Simulation summary

## amorphous InGaZnO₄ cooled from the melt at 270 K/ps, O atom (neighbours Zn at 2.00 Å (which has 5 O), Zn at 2.03 Å (4 O), In at 2.07 Å (4 O), In at 2.30 Å (4 O); 3.05 Å from the defect) at an O vacancy holding one H (charge 0; as H on metal; the missing O was bonded to 2 In and 1 Ga; nearest metals Ga at 1.7 Å, In at 2.3 Å, In at 3.3 Å, Ga at 3.5 Å and Zn at 3.7 Å)
LAK on r2SCAN geometries results
remark: not checked against measurements; a learned potential made the glass; this form is never the stable one in HSE06
isotropic ¹⁷O hyperfine coupling: -58.8 MHz
principal ¹⁷O hyperfine value (smallest in size): -46.3 MHz
principal ¹⁷O hyperfine value (middle in size): -46.9 MHz
principal ¹⁷O hyperfine value (largest in size): -83.1 MHz